Simulation summary

Pb2FeO3Cl in P2/m by PBE+U => largest site-resolved magnetic moment 3.69 μ_B, saturation magnetization 0.00 T, FM stabilisation energy against the most favourable competing order -207 meV per magnetic atom
Bi2Ca2KCs in Pmn21, #31 by r2SCAN+rVV10 => ΔEf -0.86 eV/atom